DFT results

formula  symmetry  functional  result
SrAgP  P-6m2  DFT (r2SCAN)  bulk resistivity times mean free path along the axis where the product is largest 178 ×10⁻¹⁶ Ω m²
AgTa4Te8  R-3m  r2SCAN+rVV10  bulk resistivity times mean free path along the axis where the product is largest 70.0 ×10⁻¹⁶ Ω m²
Sr2LaZn  P4mm  DFT (r2SCAN)  bulk resistivity times mean free path along the axis where the product is largest 131 ×10⁻¹⁶ Ω m²; spin polarization of the current -80 %
La3NiGa3  C2/m  DFT (r2SCAN)  bulk resistivity times mean free path along the axis where the product is largest 33.1 ×10⁻¹⁶ Ω m²
Bi3As  R3m  r2SCAN+rVV10  bulk resistivity times mean free path along the axis where the product is largest 130 ×10⁻¹⁶ Ω m²
YFeRhSi2  I-4m2  DFT (r2SCAN)  bulk resistivity times mean free path along the axis where the product is largest 23.5 ×10⁻¹⁶ Ω m²
ordered W0.0625Mo0.9375  Cmmm  DFT (r2SCAN)  bulk resistivity times mean free path along the axis where the product is largest 6.98 ×10⁻¹⁶ Ω m²
Pt12ZnSn3  P4/mmm  DFT (r2SCAN)  bulk resistivity times mean free path along the axis where the product is largest 62.3 ×10⁻¹⁶ Ω m²
Ti3Mn2In  P4/mmm  DFT (r2SCAN)  bulk resistivity times mean free path along the axis where the product is largest 117 ×10⁻¹⁶ Ω m²
SrY2Zn6  P6/mmm  DFT (r2SCAN)  bulk resistivity times mean free path along the axis where the product is largest 15.9 ×10⁻¹⁶ Ω m²
ScTaCoRu  P4mm  DFT (r2SCAN)  bulk resistivity times mean free path along the axis where the product is largest 16.3 ×10⁻¹⁶ Ω m²; spin polarization of the current 51 %
Sc4AuC2P  P-6m2  DFT (r2SCAN)  bulk resistivity times mean free path along the axis where the product is largest 597 ×10⁻¹⁶ Ω m²
Au5Zn2Al2  C2/m  DFT (r2SCAN)  bulk resistivity times mean free path along the axis where the product is largest 12.2 ×10⁻¹⁶ Ω m²
La4Pt2Au3  P-3m1  DFT (r2SCAN)  bulk resistivity times mean free path along the axis where the product is largest 30.5 ×10⁻¹⁶ Ω m²
Sn2PTe  R-3m  r2SCAN+rVV10  bulk resistivity times mean free path along the axis where the product is largest 14.5 ×10⁻¹⁶ Ω m²
Y3Mg3Ir2Pd  P-62m  DFT (r2SCAN)  bulk resistivity times mean free path along the axis where the product is largest 26.0 ×10⁻¹⁶ Ω m²
Ca6Ag5  Immm  DFT (r2SCAN)  bulk resistivity times mean free path along the axis where the product is largest 18.2 ×10⁻¹⁶ Ω m²
Hf  Cmcm  DFT (r2SCAN)  bulk resistivity times mean free path along the axis where the product is largest 16.6 ×10⁻¹⁶ Ω m²
KHf2S4  P2/m  r2SCAN+rVV10  bulk resistivity times mean free path along the axis where the product is largest 601 ×10⁻¹⁶ Ω m²
Sc5MgPd6  Immm  DFT (r2SCAN)  bulk resistivity times mean free path along the axis where the product is largest 13.2 ×10⁻¹⁶ Ω m²
HfFeGe  I4/mmm  DFT (r2SCAN)  bulk resistivity times mean free path along the axis where the product is largest 16.0 ×10⁻¹⁶ Ω m²; spin polarization of the current 36 %
Ge3SbTe6  P2_1/m  r2SCAN+rVV10  bulk resistivity times mean free path along the axis where the product is largest 155 ×10⁻¹⁶ Ω m²
Nb14IrPd  Cmmm  DFT (r2SCAN)  bulk resistivity times mean free path along the axis where the product is largest 12.2 ×10⁻¹⁶ Ω m²
La6RhSb2  P-62m  r2SCAN+rVV10  bulk resistivity times mean free path along the axis where the product is largest 39.3 ×10⁻¹⁶ Ω m²; spin polarization of the current 5 %